We ran HSE06 on the iron chromium fluoride FeCrF6 (R-3) and found that its electronic permittivity is 2.63, its refractive index is 1.62, its birefringence is 0.028, its reflectance below the gap is 0.056 and its electronic polarisability is 8.10 Å³ per formula unit.